Simulation summary

a-(Al2O3)0.681(SiO2)0.319 | r2SCAN+rVV10 (remark: a learned potential made the glass) | density: 3.007 g/cm³ | Young's modulus: 137 GPa | mean coordination of the cations: 4.48 | mean bond length: 1.778 Å | formation energy: -3.15 eV/atom
a-Si40C33N27 (at.%, ρ = 2.444 g/cm³) | r2SCAN with HSE06's shift (remark: a learned potential made the glass; this method failed a lab check: refractive index) | refractive index at 633 nm: 2.408